First-principles data

| Crystal | Space group | Case | Theory | Surface energy [J/m2] |
|---|---|---|---|---|
| (0 1 0) CN2Ta3 surface | Amm2 | t_film = 4.6 Å | DFT-PBEsol | 3.56 |
| (1 0 0) MoW surface | Cmmm | t_film = 7.8 Å | DFT-PBEsol | 4.01 |